Calculated properties

According to transition-state theory on rev-vdW-DF2//r²SCAN+rVV10, HfCl4 adsorbed on a full inhibitor layer of (dimethylamino)trimethylsilane (bound by SiMe3(NMe2) → SiC5H14N* + ½ H2; 1.9 per nm²) on clean (110) surface of copper (1.08 nm² of surface per supercell) (remark: not checked against measurements; with estimated vibrations) has a kB T² d ln k_des/dT for molecular desorption at 250 °C of 0.71 eV, a log10 of the first-order rate constant for molecular desorption in s⁻¹ at 150 °C of 8.8, a log10 of the first-order rate constant for molecular desorption in s⁻¹ at 250 °C of 10.4 and a log10 of the first-order rate constant for molecular desorption in s⁻¹ at 350 °C of 11.5. According to transition-state theory on optB88-vdW//r²SCAN+rVV10, the reaction [C9H15N2]* + Hf(NMe2)4 → NMe2* + [C9H15N2]Hf(NMe2)3* (Hf(NMe2)4 = tetrakis(dimethylamido)hafnium) at a full inhibitor layer of 1,3-diisopropylimidazol-2-ylidene (bound by IiPr → C9H15N2* + ½ H2; 1.9 per nm²) on clean (0001) surface of ruthenium (lateral cell area 1.57 nm², under 10 Pa of gas) (remark: not checked against measurements; from a constrained structure, not a true saddle; the final products' energy is unknown; with estimated vibrations) has a log10(r_net / s⁻¹) per site at 150 °C, competing reactions neglected of -47.0, a log10(r_net / s⁻¹) per site at 250 °C, competing reactions neglected of -39.3 and a log10(r_net / s⁻¹) per site at 350 °C, competing reactions neglected of -34.0. At the optB88-vdW//r²SCAN+rVV10 level, the reaction Ru(dmbd)(CO)3 → C9H9O3Ru* + H* (by C-H scission; Ru(dmbd)(CO)3 = tricarbonyl(2,3-dimethylbutadiene)ruthenium) on W-terminated WC(0001), bare (0.88 nm² of surface per supercell) (remark: not checked against measurements) shows an E(adsorbed products) − E(separated reactants), with the surface annealed of -5.73 eV. According to rev-vdW-DF2//r²SCAN+rVV10, (cyclopentadienyl)tris(dimethylamido)hafnium adsorbed on clean (111) surface of platinum (1.07 nm² of surface per supercell) (remark: this method missed its lab check on desorption; its electronic state is in doubt) has an adsorption energy of the intact molecule, negative when bound of -2.57 eV.